Calculations on the gas-phase dissociative ionization e⁻ + MnCp(CO)2(NCMe) → Mn(CO)2(NCMe) + Cp⁺ + 2 e⁻ (NCMe: acetonitrile) with ωB97M-V//ωB97X-D3(BJ) (remark: not checked against measurements; the double hybrid and the other functionals disagree; spin-contaminated) yield an E_th (thermochemical, 0 K) of 12.10 eV.
With PBE0-D3(BJ)//ωB97X-D3(BJ), we obtain for the gas-phase dissociative electron attachment e⁻ + TePhCl → TeCl + Ph⁻ (remark: not checked against measurements) an E_th (thermochemical, 0 K) of 1.75 eV.
Calculations on the gas-phase dissociative ionization e⁻ + P(SMe)3 → P(SMe)2 + SMe⁺ (rearranged) + 2 e⁻ with ωB97M-V//ωB97X-D3(BJ) (remark: not checked against measurements) yield an E_th (thermochemical, 0 K) of 10.48 eV.
Calculations on dissociative electron ionisation of an isolated Fe(CO)2(NO) molecule into Fe(CO)(NO)⁺, neutral CO and 2 outgoing electrons with CCSD(T)//ωB97X-D3(BJ) (remark: not checked against measurements; some of this molecule's thresholds have a large triples correction; a ground state's spin is unsure) yield an E_th (thermochemical, 0 K) of 8.57 eV.
Calculations on the gas-phase dissociative ionization e⁻ + Rh(NMe2)2 → Rh(NMe2) + NMe2⁺ (rearranged) + 2 e⁻ with ωB97M-V//ωB97X-D3(BJ) (remark: not checked against measurements; unsure, as CCSD(T) disagrees) yield an E_th (thermochemical, 0 K) of 8.26 eV.
Calculations on the gas-phase electron-impact dissociative ionization GaCl2(NC4H8) + e⁻ → NC4H8⁺ (rearranged) + GaCl2 + 2e⁻ (ligand: pyrrolidino) with CCSD(T)//ωB97X-D3(BJ) (remark: not checked against measurements) yield an E_th (thermochemical, 0 K) of 8.51 eV.
Calculations on the gas-phase dissociative electron attachment e⁻ + CoCp(CO)(CNMe) → Co(CO)(CNMe) + Cp⁻ (CNMe: methyl isocyanide) with PBE0-D3(BJ)//ωB97X-D3(BJ) (remark: not checked against measurements) yield an E_th (thermochemical, 0 K) of 1.44 eV.
Calculations on the gas-phase dissociative electron attachment e⁻ + GaMe2(hmds) → GaMe(hmds)⁻ + CH3 (hmds: bis(trimethylsilyl)amido) with PBE0-D3(BJ)//ωB97X-D3(BJ) (remark: not checked against measurements) yield an E_th (thermochemical, 0 K) of 1.66 eV.
Calculations on the gas-phase dissociative electron attachment e⁻ + YCl2(NHtBu) → YCl2⁻ + NHtBu with CCSD(T)//ωB97X-D3(BJ) (remark: not checked against measurements) yield an E_th (thermochemical, 0 K) of 2.55 eV.
With ωB97M-V//ωB97X-D3(BJ), we obtain for the gas-phase dissociative electron attachment e⁻ + Te(NH2)(NHtBu) → Te(NH2)⁻ + NHtBu (remark: not checked against measurements) an E_th (thermochemical, 0 K) of 0.58 eV.
Calculations on the gas-phase dissociative electron attachment e⁻ + BMe2(acac) → BMe2⁻ + acac (acac: acetylacetonato) with B2GP-PLYP-D3(BJ)//ωB97X-D3(BJ) (remark: not checked against measurements) yield an E_th (thermochemical, 0 K) of 5.69 eV.
Calculations on the gas-phase dissociative electron attachment e⁻ + Ni(CO)2(NCMe) → Ni(CO)2⁻ + MeCN (NCMe: acetonitrile) with ωB97M-V//ωB97X-D3(BJ) (remark: not checked against measurements; the double hybrid and the other functionals disagree) yield an E_th (thermochemical, 0 K) of 0.49 eV.
With PBE0-D3(BJ)//ωB97X-D3(BJ), we obtain for the gas-phase dissociative electron attachment e⁻ + GeMe3(dmp) → GeMe2(dmp) + CH3⁻ (dmp: 3-dimethylaminopropyl) (remark: not checked against measurements) an E_th (thermochemical, 0 K) of 3.35 eV.
Calculations on the gas-phase dissociative ionization e⁻ + LaCl3(NHMe2) → LaCl2(NHMe2) + Cl⁺ + 2 e⁻ with CCSD(T)//ωB97X-D3(BJ) (remark: not checked against measurements) yield an E_th (thermochemical, 0 K) of 18.53 eV.
With ωB97M-V//ωB97X-D3(BJ), we obtain for the gas-phase dissociative electron attachment e⁻ + TiCl3(hmds) → TiCl2(hmds) + Cl⁻ (hmds: bis(trimethylsilyl)amido) (remark: not checked against measurements) an E_th (thermochemical, 0 K) of 0.17 eV.
With ωB97M-V//ωB97X-D3(BJ), we obtain for the gas-phase dissociative ionization e⁻ + Sb(SiMe3)Cl2 → SbCl2 + SiMe3⁺ + 2 e⁻ (remark: not checked against measurements) an E_th (thermochemical, 0 K) of 8.65 eV.
With PBE0-D3(BJ)//ωB97X-D3(BJ), we obtain for the gas-phase dissociative ionization e⁻ + Co(CO)(NO)(NMe3) → Co(CO)(NMe3) + NO⁺ + 2 e⁻ (remark: not checked against measurements) an E_th (thermochemical, 0 K) of 11.44 eV.
Calculations on the gas-phase dissociative ionization e⁻ + La(NH2)(OEt)2 → La(OEt)2⁺ + NH2 + 2 e⁻ with PBE0-D3(BJ)//ωB97X-D3(BJ) (remark: not checked against measurements) yield an E_th (thermochemical, 0 K) of 8.46 eV.
With CCSD(T)//ωB97X-D3(BJ), we obtain for the gas-phase dissociative ionization e⁻ + ZnH(OSiMe3) → Zn(OSiMe3) + H⁺ + 2 e⁻ (remark: not checked against measurements) an E_th (thermochemical, 0 K) of 17.10 eV.
With PBE0-D3(BJ)//ωB97X-D3(BJ), we obtain for dissociative electron ionisation of an isolated ScCl2(NiPr2) molecule into ScCl2⁺, neutral NiPr2 and 2 outgoing electrons (remark: not checked against measurements) an E_th (thermochemical, 0 K) of 11.02 eV.
Calculations on the gas-phase dissociative electron attachment e⁻ + SbMe2(NEt2) → SbMe2⁻ + NEt2 with B2GP-PLYP-D3(BJ)//ωB97X-D3(BJ) (remark: not checked against measurements) yield an E_th (thermochemical, 0 K) of 1.42 eV.
With ωB97M-V//ωB97X-D3(BJ), we obtain for the gas-phase dissociative ionization e⁻ + NbCl4(OtBu) → NbCl4 + OtBu⁺ (rearranged) + 2 e⁻ (remark: not checked against measurements) an E_th (thermochemical, 0 K) of 9.17 eV.
Calculations on the gas-phase dissociative electron attachment e⁻ + CrCpF → CrF + Cp⁻ with r²SCAN-D4//ωB97X-D3(BJ) (remark: not checked against measurements) yield an E_th (thermochemical, 0 K) of 1.30 eV.
With B2GP-PLYP-D3(BJ)//ωB97X-D3(BJ), we obtain for the gas-phase dissociative electron attachment e⁻ + NbCl4(OtBu) → NbCl3(OtBu)⁻ + Cl (remark: not checked against measurements) an E_th (thermochemical, 0 K) of 1.64 eV.
With B2GP-PLYP-D3(BJ)//ωB97X-D3(BJ), we obtain for gas-phase negative ion formation via e⁻ + PCl2(NiPr2) → PCl(NiPr2)⁻ + Cl (remark: not checked against measurements) an E_th (thermochemical, 0 K) of 2.20 eV.
With r²SCAN-D4//ωB97X-D3(BJ), we obtain for the gas-phase ion-pair formation e⁻ + LaCl2(NEt2) → LaCl2⁻ + NEt2⁺ (rearranged) + e⁻ (remark: not checked against measurements) an E_th (thermochemical, 0 K) of 7.55 eV.
With CCSD(T)//ωB97X-D3(BJ), we obtain for the gas-phase dissociative ionization e⁻ + CoCp(C2H4) → CoCp⁺ + C2H4 + 2 e⁻ (remark: not checked against measurements; spin-contaminated) an E_th (thermochemical, 0 K) of 8.69 eV.
Calculations on the gas-phase dissociative electron attachment e⁻ + Se(NHMe)(NEtMe) → Se(NHMe) + NEtMe⁻ with PBE0-D3(BJ)//ωB97X-D3(BJ) (remark: not checked against measurements) yield an E_th (thermochemical, 0 K) of 1.25 eV.
With r²SCAN-D4//ωB97X-D3(BJ), we obtain for the gas-phase dissociative ionization e⁻ + La(allyl)3 → La(allyl)2 + allyl⁺ + 2 e⁻ (remark: not checked against measurements) an E_th (thermochemical, 0 K) of 11.03 eV.
With CCSD(T)//ωB97X-D3(BJ), we obtain for the gas-phase dissociative ionization e⁻ + GeMe2(NMe2) → GeMe2⁺ + NMe2 + 2 e⁻ (remark: not checked against measurements) an E_th (thermochemical, 0 K) of 10.04 eV.
With PBE0-D3(BJ)//ωB97X-D3(BJ), we obtain for the gas-phase dissociative electron attachment e⁻ + Mo(CO)5(NMe3) → Mo(CO)5⁻ + NMe3 (remark: not checked against measurements) an E_th (thermochemical, 0 K) of -0.70 eV.
With CCSD(T)//ωB97X-D3(BJ), we obtain for the gas-phase dipolar dissociation e⁻ + ZrF4(C2H4) → ZrF4⁻ + C2H4⁺ + e⁻ (remark: not checked against measurements) an E_th (thermochemical, 0 K) of 10.23 eV.